DFT results

α-quartz silicon(IV) oxide (P3221), zinc-for-silicon substitution (Zn_Si), net magnetization 0 μB (q = 0), 1 μB (q = -1)
functional: r2SCAN
remark: the spin is unsure; a lower electronic state was found; one vibration describes it poorly; such values missed their lab check
Huang Rhys factor (charge 0, from the geometry of charge -1): 5.3
effective phonon energy (charge 0, along the 0/-1 configuration coordinate): 39 meV
Huang Rhys factor (charge -1, from the geometry of charge 0): 240
effective phonon energy (charge -1, along the 0/-1 configuration coordinate): 20 meV

monoclinic HfO2 (P21/c), S on O's site, on the O site with 3 Hf neighbours at a mean 2.08 Å, net spin 0 μB at charge +8 and 1 μB at charge +7
functional: DD-r2SCAN
remark: it has rearranged away from the named sites; the same atoms are lower as another defect; one charge is never the lowest (negative U); an unsure charge correction; one vibration describes it poorly; such values missed their lab check
Huang Rhys factor (charge +8, from the geometry of charge +7): 88
effective phonon energy (charge +8, along the +8/+7 configuration coordinate): 35 meV
Huang Rhys factor (charge +7, from the geometry of charge +8): 83
effective phonon energy (charge +7, along the +8/+7 configuration coordinate): 31 meV